Crystal & Space group & Case & Theory & Remark & Result \\
\hline
θ-Al$_2$O$_3$ & C2/m, No. 12 & fluorine–magnesium complex (F$_{O}$–Mg$_{Al}$), most stable geometry for each charge state & HSEsol & not checked against measurements & defect relaxation volume in charge state -2 at E$_F$ = E$_{VBM}$ 9.7 Å³; relaxation volume for q = -2, E$_F$ at the CBM -4.7 Å³; strain derivative of the defect formation energy, dE_f/dε, for biaxial tension in the (001) plane, q = -2, E$_F$ at the VBM -121 meV/%; ∂E$_{form}$/∂ε for [100] uniaxial loading with free lateral relaxation, tensile strain positive, charge -2, Fermi energy at the VBM -19 meV/% \\
a shorted capacitor of tetragonal (P4mm) PbZr0.5Ti0.5O3 (001) between TiN(001) electrodes & - & 17 cation planes thick, ending in PbO, ordered alloy, rock-salt TiN strained to fit the film, abrupt single-domain model, planes counted from the interface that the polarization points away from & r2SCAN+rVV10 & not checked against measurements; the electrode is strained by up to 5.5% & electronic density of states D(E$_F$) in cation layer 13 0.0011 per eV per cation; electronic density of states D(E$_F$) in cation layer 14 0.0016 per eV per cation; electronic density of states D(E$_F$) in cation layer 15 0.030 per eV per cation; electronic density of states D(E$_F$) in cation layer 16 0.016 per eV per cation; electronic density of states D(E$_F$) in cation layer 17 0.54 per eV per cation \\
pristine Mo(110) & - & band of the bend of CH bonded to two C and two Mo (the 7th highest in wavenumber of 7 such; 3 modes per cell) at the reacting site before the step C5H5* → C5H4* + H* (earlier: Cp is adsorbed alone), computational cell 1.1 nm² in area & PBEsol & not checked against measurements & IR band intensity per simulation cell (electric field along the surface normal) 6.1 km/mol \\
alpha-GaN & - & arsenic–phosphorus complex (As$_{N}$–P$_{N}$), charge +1, C1 symmetry, local vibrational mode: the 2nd highest of 3, in a phonon gap & RPBE at r2SCAN's lattice & its lab check passed, but had no case like this & harmonic frequency ω 465 cm-1 \\
BMe3 adsorbed on Si(111), with one H on each top Si atom & - & non-dissociative adsorption, θ = 0.87 nm⁻² & rev-vdW-DF2//r2SCAN+rVV10 & not checked against measurements & ΔE$_{ads}$ (negative means binding) -0.28 eV \\
amorphous In-Zn mixed oxide with a molar In-to-Zn ratio of 1:2 & - & O atom (bonded to 1 In and 2 Zn at 1.92 to 2.15 Å), sample 7, generated by quenching, no defect introduced & r2SCAN with semicore states & such values missed their lab check; a learned potential made the glass & ¹⁷O NMR quadrupolar coupling parameter C_Q 4.47 MHz \\
reaction Ru(dmpd)2(g) + CH3OH(g) → Ru(s) + 2 Hdmpd(g) + HCHO(g) & - & Hdmpd: 2,4-dimethyl-1,3-pentadiene, dmpd: 2,4-dimethylpentadienyl & r2SCAN+rVV10//rev-vdW-DF2 & this method missed its lab check, putting depositions too far uphill & electronic reaction energy ΔE$_r$ 0.13 eV; reaction free energy ΔG(T = 200 °C, p$_i$ = 1 bar for each gas) -1.14 eV; reaction free energy ΔG(T = 300 °C, p$_i$ = 1 bar for each gas) -1.38 eV; reaction free energy ΔG(T = 400 °C, p$_i$ = 1 bar for each gas) -1.62 eV \\
the reaction HCHO* → HCO* + H* on Ir(111) precovered with 1.9 hfac per nm² & - & 1.61 nm² cell, hfac: hexafluoroacetylacetonate & rev-vdW-DF2 & this method missed its lab check on clean surfaces' barriers; any barrier to entering the layer is left out; the saddle is mainly another motion than the bond's breaking & transition-state energy relative to the gas-phase reactant -0.77 eV \\